Computed values

We ran revTPSS on a 2D slab of indium sulfide InS (biaxially strained in plane by +2.4%) and found that its ionization energy is 6.35 eV. We ran r2SCAN+rVV10 on a 2D slab of indium telluride InTe and found that its ionization energy is 5.23 eV. We ran HSE06@PBE on a 2D slab of As₄S₃Te₃ and found that its ionization energy is 4.91 eV. When a sheet of KBiCl4 is calculated with HSE06@PBE, the ionization energy is 8.05 eV. When a sheet of MgH2O2 is calculated with DFT (r2SCAN), the ionization energy is 4.75 eV. We ran DFT-PBE on a sheet of Ga2TeSe (-0.5% biaxial strain in its plane) (remark: doubtful) and found that its ionization energy is 5.52 eV. We ran rSCAN on a sheet of AgBiPCl (remark: doubtful) and found that its ionization energy is 4.16 eV. When a 2D slab of Ge₂SSe (biaxially strained in plane by +2%) is calculated with HSEsol, the ionization energy is 5.00 eV. When a sheet of Sb2SeTe2 (+3% biaxial strain in its plane) is calculated with LAK (remark: doubtful), the ionization energy is 5.09 eV. When a 2D slab of Mg₄I₅Br₃ (biaxially strained in plane by +1.5%) is calculated with HSE06@PBE, the ionization energy is 7.25 eV. We ran hybrid DFT (HSE06) on a 2D slab of La₂O₂Sb₂Se₃S (remark: doubtful) and found that its ionization energy is 4.78 eV. When a 2D slab of GeTe is calculated with DFT-PBE, the ionization energy is 4.24 eV. We ran PBEsol+D3(BJ) on a sheet of CuI (+3% uniaxial strain in its plane, at right angles to a shortest lattice vector, other dimensions held) and found that its ionization energy is 4.63 eV. We ran PBE0@PBE on a 2D slab of Bi₂Te₂Se (biaxially strained in plane by -0.8%) (remark: doubtful: the k-points may have missed a band edge, or a crossing of bands) and found that its ionization energy is 5.89 eV. When a 2D slab of GeSb₂Te₄ is calculated with revPBE (remark: doubtful), the ionization energy is 4.51 eV. We ran optB88-vdW on a 2D slab of Sc₂SeTe₂ (+3% in-plane uniaxial strain perpendicular to the shortest lattice vector) (remark: doubtful) and found that its ionization energy is 5.19 eV.